Computed values

Q: What does RPBE on PBEsol geometries give for aluminum replacing molybdenum at the pure edge (1/2)⟨111⟩ dislocation in Mo in Im-3m (b = 1/2⟨111⟩, line direction ⟨112⟩, slip plane (110), defect spacing of 7.7 Å along the line) (remark: the same calculation in r2SCAN missed its lab check in other metals)?
A: The dislocation binding energy Eb (Eb > 0 means attraction) is 0.45 eV.

Q: What does r²SCAN give for Be_Ga substitutional defect at a 30° Shockley partial with As core in GaAs in F-43m (Burgers vector 1/6⟨112⟩, line along ⟨110⟩, glide plane (111), core structure: glide set, with its core atoms paired along the line, one defect per 16.0 Å of line) (remark: this method missed its lab check in Si; includes the potential of a charged line, which depends on the cell)?
A: The defect–dislocation interaction energy, attraction counted as positive, Fermi energy 0.1 eV above the valence band edge is 0.24 eV and the defect–dislocation interaction energy, attraction counted as positive, Fermi energy 0.65 eV above the valence band edge is 0.24 eV.

Task: estimate the HSE06 on r2SCAN geometries result for substitutional Al on the Ga site at a mixed-type threading dislocation with b = a + c in GaN in P63mc (slip vector 1/3⟨11-23⟩, slip plane (1-100), line sense [0001], minimum-energy core found, single defect in a cell 10.4 Å long along the line) (remark: the same calculation in r2SCAN missed its lab check in Si; may not be converged with the cell's size; the clean core glided as it trapped holes).
Answer: defect–dislocation interaction energy, attraction counted as positive, Fermi energy 1 eV above the valence band edge 0.15 eV and defect–dislocation interaction energy, attraction counted as positive, Fermi energy 2.79 eV above the valence band edge 0.15 eV

Task: estimate the RPBE on PBEsol geometries result for iridium replacing tungsten at the pure screw (1/2)⟨111⟩ dislocation in W in Im-3m (b = 1/2⟨111⟩, line direction ⟨111⟩, defect spacing of 8.2 Å along the line) (remark: the same calculation in r2SCAN missed its lab check).
Answer: dislocation binding energy Eb (Eb > 0 means attraction) 1.05 eV

Task: estimate the dielectric-dependent r2SCAN hybrid on r2SCAN geometries result for Te substituting for Si at the Lomer dislocation in Si in Fd-3m (Burgers vector 1/2⟨110⟩, line along ⟨110⟩, glide plane (001), core structure: 5/7 ring, one defect per 15.4 Å of line) (remark: the same calculation in r2SCAN missed its lab check; the crystal between the cell's cores is strongly sheared).
Answer: binding energy to the dislocation (positive = attractive) for a mid-gap Fermi level, charge state +1 at the core and +2 in the bulk 1.04 eV

Q: What does dielectric-dependent r2SCAN hybrid on r2SCAN geometries give for B_Si at the Si core of the basal-plane 30° Shockley partial dislocation in SiC in P63mc (4H polytype, Burgers vector 1/3⟨1-100⟩, line along ⟨11-20⟩, glide plane (0001), core structure: glide set, with its core atoms paired along the line, one defect per 12.3 Å of line) (remark: the same calculation in r2SCAN missed its lab check in Si)?
A: The binding energy to the dislocation (positive = attractive) for a mid-gap Fermi level, charge state +1 at the core and -1 in the bulk is 1.19 eV.

Task: estimate the HSE06 on r2SCAN geometries result for interstitial nitrogen atom at a 30° Shockley partial dislocation in Ge in Fd-3m (Burgers vector 1/6⟨112⟩, line along ⟨110⟩, glide plane (111), core structure: glide set, with its core atoms paired along the line, one defect per 16.1 Å of line) (remark: the same calculation in r2SCAN missed its lab check in Si; an electronic state is unsure).
Answer: defect–dislocation interaction energy, attraction counted as positive, Fermi energy 0.11 eV above the valence band edge 1.29 eV and defect–dislocation interaction energy, attraction counted as positive, Fermi energy 0.61 eV above the valence band edge 1.65 eV

Task: estimate the RPBE on PBEsol geometries result for Ti-site Al at an ⟨a⟩ edge dislocation of the prismatic slip system in Ti in P63/mmc (b = 1/3⟨11-20⟩, line direction [0001], slip plane (1-100), one defect per 9.2 Å of dislocation line) (remark: the same calculation in r2SCAN missed its lab check in other metals).
Answer: dislocation binding energy Eb (Eb > 0 means attraction) 0.14 eV

Q: What does RPBE on PBEsol geometries give for Bi on Cu's site at the 1/2⟨110⟩ edge dislocation in Cu in Fm-3m (Burgers vector 1/2⟨110⟩, line along ⟨112⟩, glide plane (111), one defect per 8.7 Å of line) (remark: the same calculation in r2SCAN missed its lab check)?
A: The dislocation binding energy Eb (Eb > 0 means attraction) is 0.65 eV.

Q: What does r2SCAN on PBEsol geometries give for Fe on Ir's site at the 1/2⟨110⟩ 60° dislocation in Ir in Fm-3m (Burgers vector 1/2⟨110⟩, line along ⟨110⟩, glide plane (111), one defect per 8.1 Å of line) (remark: this method missed its lab check in other metals)?
A: The dislocation binding energy Eb (Eb > 0 means attraction) is 0.41 eV.

Q: What does HSE06 on r2SCAN geometries give for Ni_i at the 30° P-core Shockley partial in GaP in F-43m (Burgers vector 1/6⟨112⟩, line along ⟨110⟩, glide plane (111), core structure: glide set, with its core atoms paired along the line, one defect per 15.4 Å of line) (remark: the same calculation in r2SCAN missed its lab check in Si)?
A: The segregation energy to the dislocation for charge state 0, sign chosen so that positive means attraction is 0.65 eV.

Q: What does RPBE on PBEsol geometries give for N interstitial at the 1/3⟨11-20⟩(0001) edge dislocation in Ru in P63/mmc (1/3⟨11-20⟩(0001) slip system, line direction ξ = ⟨1-100⟩, 1 defect per 9.3 Å of line length) (remark: the same calculation in r2SCAN missed its lab check in other metals)?
A: The dislocation binding energy Eb (Eb > 0 means attraction) is 1.83 eV.